When K8Na4P2BiSb (#44) is calculated with LDA (remark: doubtful: it includes the strain energy of another functional's geometry), the mixing energy relative to K4Na2PSb and K4Na2PBi in the P-6m2 structure is 0.176 meV atom⁻¹.